| Crystal | Space group | Method | Remark | Resistivity ρ at 300 K [μΩ-cm] | experiment |
|---|---|---|---|---|---|
| Ni2AgIn3 | Cmmm, No. 65 | PBEsol | - | 10 | - |
| Ta2GeSi3 | Cm | PBEsol | - | 10 | TaGe0.5Si1.5 (alloy, P6222): resistivity 73 μΩ cm (298 K) |
| Ba2NiCuAs2 | P-6m2, No. 187 | PBEsol | doubtful | 37 | - |
| BaLuPd2P2 | P-3m1 | r²SCAN | - | 22 | - |
| LaNiZn4 | P-6m2, No. 187 | PBEsol | - | 31 | - |
| Ni2AgAl3 | P4/mmm, No. 123 | r²SCAN | - | 7 | - |
| HfW2C2 | R-3m, No. 166 | PBEsol | - | 17 | - |
| VNi2Ga | P4/mmm, No. 123 | PBEsol | - | 20 | - |